Computed values

Formula  Space group  System  Theory  Result
TiIrZn  P6$_{3}$/mmc  (21-31) facet  r²SCAN  surface energy σ 1.94 J/m^2
Fe$_{7}$Al$_{12}$  P-1  -  PBEsol  volume 13.1 Å3/atom
LiEuCu$_{2}$Ge$_{2}$  P-3m1  -  r²SCAN  volume 17.3 Å3/atom
Cu$_{4}$ZnGe$_{2}$S$_{7}$  Cc  -  HSE06  calculated band gap E$_{g}$ 1.73 eV